Simulation summary

adsorbate-free rutile-type SnO2(110), ordered monolayer of the carboxylic acid C13H23F3O2 (R-COOH → RCOO* + H*, R = 12,12,12-trifluorododecyl, H* on a surface anion) / rev-vdW-DF2 (remark: this kind of calculation missed its lab check; sensitive to the slab's thickness; at one density or more, not every molecule is bonded to the surface; at one density or more, protons moved, so the layer isn't quite the equation's product) / packing density with the lowest energy per molecule (out of 2.33, 3.11 and 4.66) 2.33 molecules/nm²
interstitial H near the Si(111)/SiO2 interface, 5.2 Å inside a-SiO2 from interface 1, H coordination number 1 (q = +1) and 1 (q = -1) / r2SCAN (remark: one site in one model; its rebonding leaves an atom further out short of a bond; the defect moves or rebonds away from this site; the same calculation in HSE06 missed its lab check) / effective correlation energy U (charge 0) 0.75 eV
the reaction HCl* → Cl* + H* on Al-terminated Al3Ta(110) precovered with 9.3 C per nm², 1.4 nm² cell / RPBE//rev-vdW-DF2 (remark: the layer has a lower arrangement that the search missed; the barrier may be far too high, as the path may not begin at the reactant's lowest pose; the surface itself rearranges; the layer rearranges into a higher form than its reference, and a lower one may exist; the search may have missed a lower arrangement of the layer; may include a further rebuilding of the surface; any barrier to entering the layer is left out) / energy of the transition state relative to the gas-phase reactant 0.47 eV
amorphous HfO2 on amorphous InGaZn4O7, O atom (bonded to 3 Hf at 2.02 to 2.38 Å and 1 Zn at 2.04 Å; 1.4 Å from the defect's centre; 3.5 Å into the amorphous HfO2 from the interface) at an O vacancy (charge +2; 3.1 Å into the amorphous HfO2 from the interface) in a stack / PBEsol ΔSCF on HSE06 geometries (remark: atoms' shifts narrowly missed their lab check; one small model of the interface; includes a wider rearrangement of the stack) / core-level O 1s binding-energy shift (relative to the same atom without the defect) 0.78 eV / initial-state part of the O 1s shift (relative to the same atom without the defect) 0.83 eV / final-state (screening) part of the O 1s shift (relative to the same atom without the defect) -0.05 eV
(0001) face of β-Si3N4 bearing 6.0 NH2 and 6.0 NH per 100 Å², reaction N-H* + SiMe2(OMe)2 → N-SiMe2(OMe)* + MeOH (first ligand exchange), 1.50 nm² surface cell / r2SCAN+rVV10 / highest occupied level of the slab (before the step, relative to vacuum) -4.24 eV / lowest unoccupied level of the slab (before the step, relative to vacuum) -0.54 eV / change in the cell's outward dipole (at the transition state, from the surface before the step) -0.25 e Å
Ru(0001) with hcp-site O at one-quarter-monolayer coverage in a (2×2) arrangement, band of the O-C stretch of CH3 bonded to O (one mode per cell) at the reacting site after the step MeOH → OMe* + H* (MeOH dissociates at a bond to H), 1.0 nm² supercell / rev-vdW-DF2 (remark: the product may have lower forms) / mean length of the stretching bonds 1.436 Å
CoH(PF3)4* → Co(PF3)4* + H* on Co-precovered, Si-terminated CoSi2(111) (6.1 Co/nm²), 1.49 nm² surface supercell / r2SCAN+rVV10//rev-vdW-DF2 (remark: the same calculation in rev-vdW-DF2 missed its lab check on clean surfaces' barriers; the barrier may be far too high, as the path may not begin at the reactant's lowest pose; may include the slab's own magnetism; the program warned about an electronic state; only an estimate, as no saddle converged; it binds differently on the clean surface) / energy of the transition state less that on the clean surface, both relative to the gas -1.34 eV
HfZrO4 [Pc], C on O's site next to interstitial H, on the O site with 1 Hf + 2 Zr neighbours at a mean 2.11 Å, net spin 0 μB at charge +1 and 1 μB at charge 0 / DD-r2SCAN (remark: a lower electronic state was found; one charge is never the lowest (negative U); one vibration describes it poorly; from an extrapolated curve; such values missed their lab check) / Huang Rhys factor (charge 0, from the geometry of charge +1) 79